DFT results

Q: What does mBEEF give for Zr₆AlN [R3̄]?
A: The formation energy is -0.6 eV per atom.

Q: What does AM05 give for HfAlC2 [P4/mmm]?
A: The formation energy is 0.0 eV per atom.

Q: What does PBEsol give for Zr₆GaSb [Pm3̄]?
A: The formation energy is -0.4 eV per atom.

Task: estimate the LDA result for Al₂BP₃ [Imm2].
Answer: formation energy -0.4 eV per atom

Task: estimate the r2SCAN+rVV10 result for TiPt₃S₈ [P3̄m1] (remark: doubtful: it includes the strain energy of another functional's geometry).
Answer: formation energy -0.8 eV per atom

Task: estimate the PET-OMAD-S (machine-learned potential) result for Al₈As₅Sb₃ [R3m].
Answer: formation energy -0.3 eV per atom

Task: estimate the r2SCAN+D3(BJ) result for TaTi₃C₂N₂ [I4/mmm].
Answer: formation energy -1.5 eV per atom

Q: What does LDA give for Y₄Ir₃Pd [P4/mmm]?
A: The formation energy is -0.9 eV per atom.

Task: estimate the r2SCAN result for Pb₆S₃SeTe₂ [C2/m].
Answer: formation energy -0.6 eV per atom

Q: What does AM05 give for Au₂HgSnSeTe₃ [Cm]?
A: The formation energy is -0.1 eV per atom.

Q: What does PBEsol give for Sc₈Se₇S₅ [C2]?
A: The formation energy is -1.8 eV per atom.

Task: estimate the HSE06 result for AgGa₂Zn₅ [I4/mmm].
Answer: formation energy 0.0 eV per atom

Task: estimate the PBEsol result for SrAg2GaGe [Imm2].
Answer: formation energy -0.3 eV per atom

Task: estimate the HSE06 result for Sn2Si7Ge [Cm].
Answer: formation energy 0.1 eV per atom

Task: estimate the PBEsol result for MgCd₃Te₄ [I4̄2m].
Answer: formation energy -0.5 eV per atom

Task: estimate the r2SCAN+SOC result for PdAgZnIn [F4̄3m].
Answer: formation energy -0.3 eV per atom

Q: What does LDA give for MoRuHg [I4mm]?
A: The formation energy is 0.2 eV per atom.

Q: What does HSE06 give for Sr4ZnCdP2As2 [Pm]?
A: The formation energy is -1.0 eV per atom.

Task: estimate the r2SCAN+D4 result for Na3SbS4 [I-43m].
Answer: formation energy -1.0 eV per atom

Task: estimate the PET-OMat-S (machine-learned potential) result for SrRh₃Ga₂ [P6/mmm].
Answer: formation energy -0.6 eV per atom

Task: estimate the LDA result for In₅GaN₆ [C222] (remark: doubtful: it includes the strain energy of another functional's geometry).
Answer: formation energy -0.3 eV per atom

Q: What does r2SCAN give for BaSi2 [P63mc]?
A: The formation energy is -0.4 eV per atom.
Experimentally, BaSi2 (Pnma) has a formation enthalpy of -36.6 kcal/mol, or -0.529 eV/atom (298 K).

Task: estimate the LDA result for IrCu2Al4 [Cmmm].
Answer: formation energy -0.5 eV per atom

Task: estimate the SCAN+rVV10 result for Ga4PAsSb2 [P-4m2].
Answer: formation energy -0.2 eV per atom

Q: What does PBEsol give for AlScIn₂N₄ [Cmmm]?
A: The formation energy is -0.6 eV per atom.

Task: estimate the r2SCAN result for RbK2LaCl6 [R3].
Answer: formation energy -2.5 eV per atom

Q: What does HSE06 give for ScSbMn2O6 [R3] (remark: not the ground state)?
A: The formation energy is -2.2 eV per atom.

Task: estimate the HSE06 result for HfNbSi [Ima2].
Answer: formation energy -0.8 eV per atom

Q: What does rev-vdW-DF2 give for Ca₂MgSbAs [Cmc2₁] (remark: doubtful: it includes the strain energy of another functional's geometry)?
A: The formation energy is -1.0 eV per atom.

Task: estimate the OFR2 result for Pt₂CuGa [P4/mmm].
Answer: formation energy -0.5 eV per atom

Task: estimate the MACE-MPA-0 (machine-learned potential) result for Cd3Zn3S2Te4 [Cm].
Answer: formation energy -0.5 eV per atom

Task: estimate the SevenNet-l3i5 (machine-learned potential) result for Sr₂CuAgF₈ [Fmmm].
Answer: formation energy -2.7 eV per atom